Calculated properties

We ran DFT-PBEsol on ZnInSiN3 in Cc and found that its bulk modulus B is 178 GPa.

We ran r2SCAN+rVV10 on a neutral vacant N site (VN) (site 1 of 2) in BN in P-6m2 (48-atom cell, B-rich) and found that its formation enthalpy is 5.4 eV.

When ordered Zn0.25Cd0.25Hg0.5Te in P-42m is calculated with DFT-PBEsol, the energy relative to the composition-weighted average of ZnHg3Te4 and ZnCd3Te4 in their P-43m forms is 1.806 meV per atom.

We ran vdW-DF3-opt1 on Ca5LaN4 (calcium lanthanum nitride) in C2/m (remark: doubtful: it includes the strain energy of another functional's geometry) and found that its formation enthalpy is -1.0 eV/atom.

When a neutral vacant S site (VS) (site 5 of 6) in ordered SnS1.5Te0.5 in P3m1 (48-atom cell, from the pure elements) is calculated with HSE06+D3(BJ) (remark: doubtful: it includes the strain energy of another functional's geometry), the formation enthalpy is 2.1 eV.

We ran DFT-r2SCAN on a Sb dopant on a Si site (SbSi) in MgLaRhSi2 (magnesium lanthanum rhodium silicide) in I-4m2 (1 in 10) and found that its lattice parameter a is 4.203 Å, its c is 10.94 Å, its average of the 5 shortest interatomic distances from the doping site is 2.736 Å and its lattice volume change on a per-atom basis is 2.420 %.

We ran HISS on a Ga dopant on a Mg site (GaMg) in Mg6TiO8 (magnesium titanium oxide) in Fm-3m (1 in 24) and found that its theoretical max. energy gap near E_F is 4.729 eV, its theoretical E_LUMO − E_HOMO is 0.058 eV, its total spin magnetic moment of the cell is 1 Bohr magnetons and its maximum site-projected spin moment is 0.375 Bohr magnetons.

We ran r2SCAN+rVV10 on InNiSn in F-43m and found that its density of electronic states g(E) within roughly 0.4 eV on either side of the Fermi level is 0.347 states/eV per atom.

We ran DFT-PBEsol on the W-Co-Pt compound WCoPt2 in Cmcm and found that its formation enthalpy is -0.2 eV/atom.

When a neutral Ni vacancy (site 2 of 2) in Pd2Ni2AgIn5 in P3m1 (30-atom cell, from the pure elements) is calculated with DFT-PBEsol, the formation enthalpy is 0.4 eV.

We ran SevenNet-0 (machine-learned potential) on the (010) surface of Ca-Ga-Al compound Ca3Ga4Al2 in C2/m (6.6 Å film) and found that its surface energy γ is 0.8 J/m2.

We ran BEEF-vdW on the (010) surface of ZnTe (zinc telluride) in Pmmn (13.2 Å film) and found that its E_vac − E_CBM is 4.0 eV. As measured, ZnTe (F-43m) has an electron affinity of 3.5 eV (300 K).